Calculated properties

cubic IrAl (#221), Fe_Ir defect by RPBE on r²SCAN geometries (remark: not checked against measurements; may not be converged with the cell's size) -> solution energy (against bulk Fe and bulk Ir) 0.68 eV
amorphous In-Ga oxide (In:Ga = 1:5), O atom (bonded to 3 Ga at 1.83 to 1.90 Å), defect-free, quenched sample 7 by r²SCAN with semicore states (remark: such values missed their lab check; a learned potential made the glass) -> quadrupole coupling C_Q of ¹⁷O 5.23 MHz